Calculated properties

I2 Nb4 O9 (#44) by r2SCAN+rVV10 => ρ_calc 5.06 g/cm^3, ΔE vs. competing phases 34 meV atom⁻¹, atomisation energy per atom 6.23 eV per atom
As1 Ge1 Nb6 (#200) by r2SCAN meta-GGA => ρ_calc 8.64 g/cm^3, ΔE vs. competing phases 61 meV atom⁻¹, atomisation energy per atom 6.05 eV per atom, N(E_F) 1.15 per eV per atom
Sr6GaGe (R-3) by r2SCAN meta-GGA => ρ_calc 2.88 g/cm^3, N(E_F) 0.762 per eV per atom
Ca1 Cl4 Ge1 La2 (#166) by r2SCAN+rVV10 => ρ_calc 3.78 g/cm^3, ΔE vs. competing phases 31 meV atom⁻¹, atomisation energy per atom 4.78 eV per atom
Ba2 Bi1 O4 (#139) by r2SCAN meta-GGA => ρ_calc 7.08 g/cm^3, ΔE vs. competing phases 8 meV atom⁻¹, atomisation energy per atom 4.76 eV per atom, N(E_F) 0.11 per eV per atom
Br1 Cl1 Pd1 (#156) by rev-vdW-DF2 => ρ_calc 4.75 g/cm^3, ΔE vs. competing phases 15 meV atom⁻¹
H7 Lu1 Os1 Sr1 (#156) by r2SCAN meta-GGA => ρ_calc 6.89 g/cm^3, ΔE vs. competing phases 4 meV atom⁻¹, atomisation energy per atom 3.66 eV per atom
Au1 Sb8 (#164) by DFT (PBEsol) => ρ_calc 7.74 g/cm^3, N(E_F) 0.30 per eV per atom
K3AsO3 (P213) by r2SCAN meta-GGA => ρ_calc 2.94 g/cm^3, ΔE vs. competing phases -46 meV atom⁻¹, atomisation energy per atom 3.72 eV per atom
Li1 Mo1 N2 (#160) by vdW-DF3-opt2 => ρ_calc 5.69 g/cm^3, ΔE vs. competing phases 30 meV atom⁻¹, N(E_F) 0.68 per eV per atom
D019 Fe3Ge (#194) by r2SCAN meta-GGA => ρ_calc 8.13 g/cm^3, ΔE vs. competing phases 37 meV atom⁻¹, atomisation energy per atom 4.51 eV per atom, N(E_F) 0.53 per eV per atom
Ba2CdIn (Fm-3m) by DFT-LDA => ρ_calc 6.08 g/cm^3, N(E_F) 0.70 per eV per atom
SrPaN2 (P63/mmc) by DFT (PBEsol) => ρ_calc 8.78 g/cm^3, N(E_F) 0.62 per eV per atom
Ag1 Ga1 Ge1 Se4 (#82) by r2SCAN meta-GGA => ρ_calc 5.27 g/cm^3, ΔE vs. competing phases -7 meV atom⁻¹, atomisation energy per atom 3.27 eV per atom [experimental value: Ag1 Ga1 Ge1 Se4 (tetragonal, I-42d): density = 5.389 g/cm³ (calculated from X-ray cell)]
Cu3 Ga2 La1 (#65) by r2SCAN meta-GGA => ρ_calc 7.80 g/cm^3, ΔE vs. competing phases 14 meV atom⁻¹, atomisation energy per atom 3.94 eV per atom, N(E_F) 0.40 per eV per atom
Cs2SnH2F4 (C2/m) by r2SCAN+rVV10 => ρ_calc 4.52 g/cm^3, ΔE vs. competing phases 106 meV atom⁻¹, atomisation energy per atom 3.55 eV per atom
Cu1 Ge1 Li3 S4 (#111) by rev-vdW-DF2 => ρ_calc 2.98 g/cm^3, ΔE vs. competing phases 120 meV atom⁻¹
Sr3Tl2Ge (Cmcm) by DFT (PBE) => ρ_calc 5.96 g/cm^3, ΔE vs. competing phases 37 meV atom⁻¹, atomisation energy per atom 2.56 eV per atom, N(E_F) 0.38 per eV per atom
Be1 Ti1 (#63) by r2SCAN meta-GGA => ρ_calc 3.64 g/cm^3, atomisation energy per atom 4.33 eV per atom, N(E_F) 0.68 per eV per atom
LiF (P63/mmc) by r2SCAN meta-GGA => ρ_calc 2.31 g/cm^3, atomisation energy per atom 4.37 eV per atom [experimental value: LiF (Fm-3m): density = 2.64 g/cm³ (single crystal, 295.4 K); LiF (NaCl structure, Fm-3m): cohesive energy = 4.26 eV per atom]
Ba3 I3 Sb1 (#221) by r2SCAN+rVV10 => ρ_calc 4.47 g/cm^3, ΔE vs. competing phases 27 meV atom⁻¹, atomisation energy per atom 3.80 eV per atom
SbSCl (P21/m) by r2SCAN+D4 => ρ_calc 3.69 g/cm^3, ΔE vs. competing phases 67 meV atom⁻¹
LuCu3Ga2 (Cmmm) by r2SCAN meta-GGA => ρ_calc 9.30 g/cm^3, ΔE vs. competing phases -10 meV atom⁻¹, atomisation energy per atom 3.99 eV per atom, N(E_F) 0.31 per eV per atom
Au1 Ca1 Pd2 (#123) by r2SCAN meta-GGA => ρ_calc 10.59 g/cm^3, ΔE vs. competing phases 8 meV atom⁻¹, atomisation energy per atom 4.06 eV per atom, N(E_F) 0.29 per eV per atom
Bi1 H1 Li2 O3 (#6) by r2SCAN+D4 => ρ_calc 5.55 g/cm^3, ΔE vs. competing phases 16 meV atom⁻¹
F8 Ge1 Pb2 (#12) by r2SCAN meta-GGA => ρ_calc 6.18 g/cm^3, ΔE vs. competing phases 9 meV atom⁻¹, atomisation energy per atom 4.12 eV per atom
Li2 Mo1 O6 Te1 (#147) by r2SCAN+rVV10 => ρ_calc 4.56 g/cm^3, ΔE vs. competing phases 30 meV atom⁻¹, atomisation energy per atom 4.82 eV per atom [experimental value: Li2 Mo1 O6 Te1 (P21/c): density = 4.548 g/cm³ (X-ray density, X-ray structure determination)]
Cu2 Ge1 Se4 Sr1 (#23) by r2SCAN+rVV10 => ρ_calc 5.33 g/cm^3, atomisation energy per atom 3.89 eV per atom, N(E_F) 0.012 per eV per atom [experimental value: Cu2 Ge1 Se4 Sr1 (orthorhombic, Ama2): density = 5.279 g/cm³ (single crystal, from X-ray cell)]
Ba1 H8 Ir1 Mg2 (#164) by r2SCAN+rVV10 => ρ_calc 4.83 g/cm^3, ΔE vs. competing phases 36 meV atom⁻¹, atomisation energy per atom 3.15 eV per atom, N(E_F) 0.13 per eV per atom
B2 Cs1 Na1 Se6 (#1) by r2SCAN+rVV10 => ρ_calc 4.09 g/cm^3, ΔE vs. competing phases 24 meV atom⁻¹, atomisation energy per atom 3.67 eV per atom
Ge1 P2 (#26) by r2SCAN meta-GGA => ρ_calc 3.17 g/cm^3
Mo1 O6 Rb1 V1 (#1), no spin by r2SCAN meta-GGA => ρ_calc 4.02 g/cm^3, atomisation energy per atom 5.46 eV per atom